Within r²SCAN+rVV10, an O vacancy in the near-interface region of amorphous SiO₂ on a single MoS₂ layer (4.5 Å into the amorphous SiO2 from interface 1, total charge 0, reaction: Si-Si + a free H atom → Si• + H-Si, or a bridge of H) (remark: one path at one site in one model; may include a change elsewhere in the stack; the start was held apart, and is no minimum; not checked against measurements) is found to have an energy difference between final and initial states, E_f − E_i of -0.79 eV. Within RPBE on rescaled PBEsol geometries, a free-standing [110] NW (diameter 0.87 nm) of nickel (Fm3̄m) (14-atom repeat unit) (remark: this method missed its lab check on elements' work functions) is found to have an electron work function of 4.47 eV. An N atom (bonded to C and Mo; one of 2 alike) of intact adsorbed Mo(NtBu)2(NMe2)2 on hydroxyl-covered monoclinic HfO₂(1̄11) with OH densities of 2.3 nm⁻² (terminal) and 2.3 nm⁻² (bridging) (θ = 0.57 nm⁻²) was studied in PBEsol ΔSCF on r²SCAN+rVV10 geometries (remark: its lab check passed, but had no case like this), where its binding energy E_b of the nitrogen 1s level with respect to the vacuum level of the surface without adsorbates (calibrated to one measured line) equals 402.26 eV. Within LAK on r²SCAN geometries, an O atom (bonded to 2 In and 1 Ga at 1.90 to 2.18 Å) (the higher in coupling of 2 such) in amorphous In-Ga oxide (In:Ga = 3:1) (defect-free, quenched sample 8) (remark: such values missed their lab check; a learned potential made the glass) is found to have a C_Q(¹⁷O) of 4.51 MHz. an O vacancy near the interface of orthorhombic HfO2(100) on amorphous SiO2 (2.1 Å into the amorphous SiO2 from interface 2, at a site bonded to 2 Si) was studied in HSE (remark: one site in one model; a metastable level; this method missed its lab check; includes rebonding), where its vertical +1 → 0 transition level above the valence band maximum of orthorhombic HfO₂ equals 2.62 eV, its reorganization energy in the final charge state, q = +1 → 0 equals 2.05 eV and its configuration-coordinate difference ΔQ between the +1 and 0 charge states equals 3.2 amu^½ Å. Within r²SCAN, one impact of a neutral 50 eV Ar atom on Si(100)-(2×1), with one Cl on each dimer atom (incident at 30° from the normal, on a line that passes 1.64 Å from Cl 1.9 Å above the top and 1.67 Å from Si at the top, slab at 0 K, at the moment of the greatest force on the projectile) (remark: not checked against measurements; one trajectory, not a mean) is found to have a system potential energy measured from that of the unperturbed target and the free projectile of 22.96 eV. Within PBEsol ΔSCF on r²SCAN+rVV10 geometries, an N atom (in C4H10N; bonded to 2 C, and to 2 Zn of the surface) of the adsorbed product of the step SiH2(NEt2)2 → SiH2(NEt2)* + NEt2* on clean wurtzite ZnO(101̄0) (θ = 0.75 nm⁻²) (remark: not checked against measurements; the product may have lower forms) is found to have a core-level N 1s binding-energy shift relative to N bonded to 2 C and Si in gaseous SiH2(NEt2)2 of -0.36 eV. Within rev-vdW-DF2, the band of the antisymmetric Ir-O stretch of O bonded to three Ir (2 modes per cell) at the reacting site after the step OH* → O* + H* (earlier: OH is adsorbed alone) on Ir(111) (clean) (1.0 nm² surface cell) (remark: the product may have lower forms) is found to have an average length of the bonds undergoing the stretching vibration of 2.057 Å. a germanium dangling bond back-bonded to three germanium atoms near the interface of GeO₂ with Ge(001) (1.5 Å into the Ge from interface 2, total charge 0, reaction: Ge-H → H in one of that atom's back bonds) was studied in r²SCAN (remark: one path at one site in one model; only H's modes are counted, with one too many at the saddle; not checked against measurements), where its zero-point vibrational energy (ZPVE) correction to the forward barrier height, with H equals -0.029 eV, its zero-point energy correction to the forward activation energy, with deuterium equals -0.020 eV, its ZPVE correction to the reverse reaction barrier with H equals -0.008 eV, its zero-point energy correction to the reverse barrier for deuterium equals -0.005 eV, its ZPE correction to the reaction energy (H) equals -0.021 eV and its ZPE correction to ΔE_rxn with D in place of H equals -0.015 eV. Fe on B's site next to a vacancy of B in BN (F-43m) (in the lowest form on its migration path) was studied in r²SCAN (remark: not checked against measurements), where its Ω_rel for q = -3 with E_F at the valence-band maximum equals 10.3 Å³ and its ΔV_rel (q = -3, E_F = E_C) equals 8.7 Å³. A Zn atom (bonded to 4 O; 2.62 Å from the defect) at an O vacancy with one H 3.3 Å away (charge -1; as H on metal; the missing O was bonded to 2 In and 2 Zn; the metals nearest to the vacant site are In at 1.6 Å, Zn at 1.8 Å, Zn at 2.0 Å, Zn at 2.3 Å and Zn at 3.6 Å) in amorphous In-Ga-Zn-O (In:Ga:Zn = 5:1:6) was studied in HSE06 on r²SCAN geometries (remark: such values missed their lab check; a learned potential made the glass; it may ionize in a larger cell; metals trap two of the electrons, and in HSE06 such forms are almost never as stable as charge +1), where its electric quadrupole interaction constant C_Q(⁶⁷Zn) equals 23.5 MHz. An O-on-P substitution adjacent to a Sn-on-In substitution in indium(III) phosphide (global-minimum configuration found for each charge state) was studied in HSE (remark: the pair may not be bound), where its ε(0/2+) − E_v equals 0.48 eV, its pressure derivative of the (+2/0) level position above the valence-band maximum equals -28 meV/GPa and its pressure coefficient of the (+2/0) transition level relative to the conduction band, as depth below the CBM equals 116 meV/GPa. Y/Nb co-substituted Pca2₁ HfO₂ (Y on 6.25% of cation sites, Nb on 6.25% of cation sites) ((001) thin film, +2% epitaxial strain, one Hf₂₈Y₂Nb₂O₆₄ SQS supercell, lowest unconstrained path found for ferroelectric switching of 32 f.u.) was studied in r²SCAN (remark: not checked against measurements; the path passes a structure below both polar states; its saddle is one of uniform reversal), where its switching barrier E_b equals 3.8 meV per formula unit. gaseous SiH3(OCH2CF3) (name: (2,2,2-trifluoroethoxy)silane) was studied in binary-encounter-Bethe (BEB) theory on G0W0 levels//ωB97X-D3(BJ) (remark: not checked against measurements), where its total electron-impact ionization cross section at 12 eV equals 0.0313 Å², its total electron-impact ionization cross section at 15 eV equals 0.657 Å², its total electron-impact ionization cross section at 20 eV equals 2.73 Å², its total electron-impact ionization cross section at 30 eV equals 6.82 Å², its total electron-impact ionization cross section at 50 eV equals 10.9 Å² and its total electron-impact ionization cross section at 70 eV equals 12.3 Å². gaseous IrCp(CO)(NMe3) (name: carbonyl(cyclopentadienyl)(trimethylamine)iridium) was studied in binary-encounter-Bethe (BEB) theory on G0W0 levels//ωB97X-D3(BJ) (remark: not checked against measurements), where its electron-impact ionisation rate coefficient for Maxwellian electrons at kT = 2 eV equals 3.2e-15 m³/s, its electron-impact ionisation rate coefficient for Maxwellian electrons at kT = 3 eV equals 1.5e-14 m³/s, its electron-impact ionisation rate coefficient for Maxwellian electrons at kT = 5 eV equals 6.9e-14 m³/s and its electron-impact ionisation rate coefficient for Maxwellian electrons at kT = 10 eV equals 2.9e-13 m³/s. Within rev-vdW-DF2, the band of the skeletal bend at N bonded to two C and Si (the higher in wavenumber of 2 such; one mode per cell) at the reacting site before the step O-H* + O-SiH2(NEt2)* → (O)2SiH2* + HNEt2 (earlier: SiH2(NEt2)2 binds at O-H and loses NEt2 as HNEt2) on amorphous InGaZnO₄ slab bearing 6.9 OH per square nanometer of surface (1.2 nm² surface cell) (remark: such values missed their lab check in r2SCAN+rVV10; one small patch, and a learned potential made the glass) is found to have an ω_harm of 483 cm-1. Within PBEsol on HSE06 geometries, Ca on Sn's site in rutile SnO2 (P42/mnm) (charge +1, spin 3/2, about Cs symmetry, nucleus: Sn with 6 O at 2.00 to 2.11 Å, 2.09 Å from the atom with the most spin) (remark: the ground state is unsure; not a gapped ground state in this method) is found to have a ∫(ρ↑ − ρ↓) dV over the atom's Voronoi cell of -0.011 electrons. Within r²SCAN with half a core hole, an O atom (neighbours In at 2.05 Å (which has 4 O), In at 2.11 Å (6 O), In at 2.28 Å (6 O)) in amorphous In-Ga-Zn-O (In:Ga:Zn = 3:2:1) (no defects, quench #5, broadening = 1 eV, energy calibrated to expt. ZnO peak) (remark: such values missed their lab check; a learned potential made the glass) is found to have an E_onset (O K-edge, σ = 0.25 Mb) of 530.97 eV, an O K-edge XAS intensity-weighted average energy (IWAE, 528–548 eV) of 537.86 eV, a 1st peak energy in O K-XANES (of 2 peaks) of 532.9 eV and an O K-edge XAS peak position (peak 2 of 2) of 538.0 eV. An O atom (bonded to 2 In and 2 Zn; 2.93 Å from the defect) at an O vacancy holding one H (charge +1; as H on metal; the missing O was bonded to 1 In, 1 Ga and 1 Zn; nearest metals Zn at 1.9 Å, In at 2.2 Å, In at 3.0 Å, Zn at 3.1 Å and Zn at 3.1 Å) in amorphous In-Ga-Zn oxide (In:Ga:Zn = 2:1:3) was studied in r²SCAN (remark: not checked against measurements; a learned potential made the glass; includes a lasting rearrangement of the glass; without the cell's charged background, about 0.2 eV higher per unit of positive charge; with the core hole its sign may differ), where its initial-state oxygen 1s core-electron binding energy minus its mean value in the film without defects equals 0.41 eV and its initial-state O 1s core-level binding energy shift relative to the same atom in the defect-free structure equals 0.25 eV. Within HSE, O interstitial in amorphous Ga-Zn-O (Ga:Zn = 1:1) (where the defect of charge 0 is a peroxide species, first O coordinated to Ga at 1.93 Å and Zn at 2.02 Å, second to Zn at 1.96 and 1.96 Å, E_F at the bottom of the conduction band, with respect to 1/2 O₂) (remark: a learned potential made the glass; not checked against measurements, and a related check on crystals missed; a single hole may be bound too weakly; one site in one model; may include the glass's own relaxation) is found to have an E^f (q = -1) of 0.17 eV. a shorted capacitor of polar (Pca21) ZrO2 (001) between Mo(110) electrodes (8 cation planes thick, bcc Mo strained to fit the film, abrupt single-domain model, polarization counted from cubic fluorite, with 1/2 H added for each outermost cation at its top interface, at the bottom electrode) was studied in PBEsol on r²SCAN+rVV10 geometries (remark: the same calculation in r2SCAN+rVV10 missed its lab check; includes any change in the interface's bonding), where its electron barrier with polarization pointing away from the electrode minus that with it pointing toward the electrode equals 0.01 eV. Within LAK + Landauer transport, Ru at the Σ9 (111)/(-1-15)[1-10] asymmetric tilt grain boundary in fcc Cu (replacing Cu, 1.0 solute atoms per nm²) (remark: the same calculation in r2SCAN missed its lab check on pure metals' clean boundaries; a lower structure may exist; may not be converged) is found to have a Δγ_GB (specific resistance change from the clean GB) of 0.134 fΩ m², a resistance-area product of 0.279 fΩ m², a mean probability of electron backscattering into the (111) grain for incidence from that grain of 23.5 %, a mean probability of electron backscattering into the (1̄1̄5) grain for incidence from that grain of 24.2 % and a specific Landauer conductance (per unit area) of 0.8535 ×10¹⁵ S/m². Mg at the coincidence boundary between Ru (0001) and 3C-SiC (111) terminated by Si (solute at an Ru site, 1.2 Å from the interface plane, 0.76 nm² of interface per solute atom, matching 4:3 surface unit cells, rotated 30°, SiC at 1.4% and 1.4% strain) was studied in r²SCAN (remark: not checked against measurements; an idealized interface, with no sites tried inside the SiC), where its energy change on moving the solute from a substitutional site in bulk Ru to the segregation site equals -0.53 eV. Hf-site In near the a-HfO₂/a-InGaZn₄O₇ interface (distance to interface 1 = 2.6 Å, in a-HfO₂, O coordination number 7) was studied in HSE (remark: one site in one model; a metastable level; involves a charge at which the stack's own anions bond to each other; this method missed its lab check; includes rebonding), where its configuration-coordinate difference ΔQ between the +1 and 0 charge states equals 6.5 amu^½ Å. A C-on-N substitution adjacent to a Ga-on-Al substitution in aluminum nitride (charge 0, spin 1/2, about C1 symmetry, nucleus: Ga with 1 C at 1.93 Å and 3 N at 1.95 to 1.96 Å, part of the defect, 1.93 Å from the atom with the most spin) was studied in DD-PBE0 on HSE06 geometries, where its ⁶⁹Ga nuclear quadrupole coupling eQV_zz/h equals -26.4 MHz and its ∫(ρ↑ − ρ↓) dV over the atom's Voronoi cell equals -0.002 electrons. A vanadium-on-Y substitution in C-type yttria (global-minimum configuration found for each charge state) was studied in HSE (remark: not checked against measurements), where its Ω_rel for q = +1 with E_F at the valence-band maximum equals -14.3 Å³ and its ΔV_rel (q = +1, E_F = E_C) equals -9.7 Å³. An O atom (bonded to 3 In at 2.03 to 2.10 Å) in amorphous In-Ga-Zn-O (In:Ga:Zn = 10:1:1) (defect-free, melt-quenched sample 7) was studied in r²SCAN with semicore states (remark: such values missed their lab check; a learned potential made the glass; the sign means little, as η is near 1), where its C_Q(¹⁷O) equals 4.04 MHz. Within LAK on r²SCAN geometries, the P63mc phase of AlN incorporating 1.3×10²¹ Sb atoms per cm³ in place of 2.78% of its N atoms (neutral dopants arranged periodically, fixed undoped r2SCAN cell, without spin-orbit interaction) (remark: not checked against measurements) is found to have a host-core-aligned shift of the valence band maximum (VBM) with doping of -0.163 eV, an unfolded spectral weight of the valence band maximum of 85 %, a projection of the VBM state onto Sb of 1.6 %, a shift of the conduction band minimum on doping, referenced to the host atomic cores of -0.129 eV, a spectral weight P_Km(k) of the conduction band edge state of 82 % and a projection of the CBM state onto Sb of 0.8 %. The recoil ejection of F from the surface of initially clean Al(110) with 6.7 F atoms added per nm² (T = 0 K, cell area A = 0.90 nm², outward recoil ⊥ surface, outermost F bound to 1 surface Al) was studied in r²SCAN molecular dynamics (remark: this method missed its lab check on differences between elements' cohesive energies; from the kinematics of one elastic head-on hit from behind, so not a sputtering threshold), where its minimum incident He ion energy to reach the recoil threshold equals 14.1 eV, its minimum incident Ne ion energy to reach the recoil threshold equals 8.11 eV, its minimum incident Ar ion energy to reach the recoil threshold equals 9.27 eV, its minimum incident Kr ion energy to reach the recoil threshold equals 13.4 eV, its minimum incident Xe ion energy to reach the recoil threshold equals 18.3 eV and its minimum incident electron energy to transfer the threshold recoil energy equals 65.9 keV. the gas-phase protolysis Hf(N(CH3)2)4 + H2O2 → Hf(N(CH3)2)3(OOH) + HN(CH3)2 was studied in transition-state theory with Eckart tunneling on ωB97M-V//ωB97X-D3(BJ) (remark: this method missed its lab check on rates; part of the path wasn't followed, so the barrier may be higher; overstated, as the saddle lies below the reactants), where its base-10 logarithm of the limiting high-pressure rate constant k_∞ in cm³ molecule⁻¹ s⁻¹ at 100 °C equals -9.4, its base-10 logarithm of the limiting high-pressure rate constant k_∞ in cm³ molecule⁻¹ s⁻¹ at 200 °C equals -9.7, its base-10 logarithm of the limiting high-pressure rate constant k_∞ in cm³ molecule⁻¹ s⁻¹ at 300 °C equals -10.4 and its base-10 logarithm of the limiting high-pressure rate constant k_∞ in cm³ molecule⁻¹ s⁻¹ at 400 °C equals -11.0. Pt diffusion by exchange with a vacancy in iridium monosilicide (Pnma) (Ir sublattice, paired with V_Ir, lattice parameters b < a < c) was studied in RPBE on r²SCAN geometries (remark: the same calculation in r2SCAN missed its lab check; an upper bound), where its diffusion activation energy at constant vacancy concentration equals 2.74 eV. Within r²SCAN, an O atom (bonded to 2 In and 2 Zn; 3.46 Å from the defect) at an O vacancy (charge +2; the missing O was bonded to 2 In and 2 Zn; nearest metals In at 2.0 Å, In at 2.2 Å, Zn at 2.6 Å, Zn at 2.9 Å and Zn at 3.1 Å) in amorphous In-Ga-Zn-O (In:Ga:Zn = 3:1:1) (remark: such values missed their lab check; a learned potential made the glass; includes a lasting rearrangement of the glass) is found to have a C_Q(¹⁷O) of -2.16 MHz and an EFG asymmetry parameter η of 0.83.